Compound  Case  Theory  Remark  Vertical level above valence band of amorphous La2O3 (charge +1 to 0) [eV]  Relaxation energy after the vertical transition (charge +1 to 0) [eV]  Mass-weighted displacement ΔQ between the charge states (+1/0) [amu^½ Å]
interstitial O near the a-La2O3/a-SiO2 interface  amorphous La2O3 side of interface 1, depth 4.4 Å, bound to 2 La and 1 Si in the +2 charge state, 2 La and 1 Si in the -2 state  DFT-HSE06  one site in one model; a metastable level; includes a wider rearrangement of the stack; the defect moves or rebonds away from this site; not converged with the cell's size; its depth differs with its charge; this method missed its lab check; includes rebonding  2.79  2.07  25.1